We ran r2SCAN on the (111) face of PtZnSi [F-43m, #216] and found that its E_surf is 1.02 J m⁻². We ran r²SCAN+U on ordered CoI0.5Br1.5 [C2, #5] and found that its elastic shear modulus is 6 GPa and its elastic modulus is 14 GPa. When La2GeTe4 [Pnma] is calculated with r²SCAN+rVV10, the total magnetic moment per atom is 0.00 μB/atom. When Cu2Zn2O3 [C2, #5] is calculated with r2SCAN, the ρ is 6.05 g/cm3, the signed distance to the hull of all other phases (positive above) is 131 meV per atom and the E_coh per atom is 3.78 eV per atom. We ran r²SCAN+U on MnScThO5 [P2_1/c, #14] and found that its ρ is 6.99 g/cm3. We ran r²SCAN+U on Co7TaO12 [P1] and found that its total magnetic moment per atom is 0.10 μB/atom. We ran r2SCAN on LaSc3InN5 [R3m, #160] and found that its total magnetic moment per atom is 0.00 μB/atom. We ran r2SCAN on YGe3N5 [P2_1/c, #14] and found that its enthalpy of formation is -0.42 eV per atom. We ran r2SCAN on TiNi4P2 [P42/mnm] and found that its atomic volume is 11.5 A^3/atom. We ran r²SCAN+rVV10 on AgAuF2 [R-3m] and found that its ρ is 9.63 g/cm3, its E_coh per atom is 3.12 eV per atom and its N(E_F) is 0.196 per eV per atom. We ran r2SCAN on Ca2TiSe4 [Fd-3m, #227] and found that its total magnetic moment per atom is 0.00 μB/atom. When Cu2Th2O7 [Fd-3m, #227] (double counting: following, kelvin: 600) is calculated with r²SCAN+DMFT at 600 K, paramagnetic, the DMFT gap in the paramagnetic phase is 0.0 eV, the DMFT mass enhancement is 1.49, the DMFT-calculated electronic heat capacity coefficient per f.u. is 15.4 mJ/(mol K²), the maximum persistent local magnetic moment along one axis in the paramagnetic state (DMFT) is 0.23 Bohr magnetons and the highest DMFT-calculated instantaneous local moment along the quantization axis is 0.95 Bohr magnetons. We ran r2SCAN on Mn2CoBe [P42/mnm] and found that its enthalpy of formation is -0.11 eV per atom. We ran HSE06+D3 on Tl6Se2S [C2/m, #12] and found that its atomic volume is 28.9 A^3/atom. When Li2HgTe2 [I-42d] is calculated with r²SCAN+rVV10, the ρ is 5.80 g/cm3 and the E_coh per atom is 2.49 eV per atom. We ran r2SCAN on Ta4CuC [P-3m1, #164] and found that its total magnetic moment per atom is 0.00 μB/atom. When MnS2 [R-3m, #166] is calculated with r²SCAN+rVV10, the maximum magnetic moment on an individual atom is 2.92 Bohr magnetons, the magnetization is 0.00 T and the energetic preference for ferromagnetism over the lowest-lying alternative ordering is -5 meV per magnetic atom. Experimentally, MnS2 (Pa-3) has an ordered moment of 5 μB (for Mn, 4.2 K). When BiNiO2F [Cc] is calculated with r2SCAN, the elastic shear modulus is 41 GPa and the elastic modulus is 107 GPa. We ran r2SCAN on Ti2GaB2 [P-6m2] and found that its enthalpy of formation is -0.86 eV per atom. When Mg3MoN4 [P1, #1] is calculated with r2SCAN, the ε_∞ (r2SCAN) is 7.76. We ran r2SCAN on BaYZrPdAu [Pmmn, #59] (remark: the magnetic order is undecided) and found that its maximum magnetic moment on an individual atom is 0.08 Bohr magnetons, its magnetization is 0.00 T and its modulus of the electron spin polarization P(E_F) is 5 %. When the (10-3) face of Ba3BiO6 [P2_1/c, #14] is calculated with r2SCAN, the E_surf is 0.35 J m⁻². When KSbO2 [C2/c, #15] is calculated with r²SCAN+rVV10, the atomic volume is 18.1 A^3/atom. We ran r2SCAN on the (310) surface of Hf9Zn7 [Pm-3m] and found that its E_surf is 2.01 J m⁻². When NiSc3O6 [P2_1/c, #14] is calculated with r²SCAN+U, the enthalpy of formation is -3.11 eV per atom. When DyPtAu [Pnma, #62] is calculated with r2SCAN, the atomic volume is 20.3 A^3/atom. We ran r²SCAN+U on MnReF6 [P2/c, #13] and found that its atomic volume is 13.9 A^3/atom. When CuCr2S4 [Fd-3m, #227] is calculated with r2SCAN, the incompressibility is 98 GPa. We ran r2SCAN on the (101) face of CeFe2BeB5 [Imm2, #44] and found that its E_surf is 2.20 J m⁻². When Mn2Fe2O5 [P3m1] is calculated with r²SCAN+U+rVV10, the atomic volume is 11.5 A^3/atom. We ran r²SCAN+U on Fe5O8 [Pmna, #53] and found that its incompressibility is 161 GPa. When Cd4AsSe2I [I-42m, #121] is calculated with r²SCAN+rVV10, the ρ is 5.50 g/cm3 and the E_coh per atom is 2.43 eV per atom.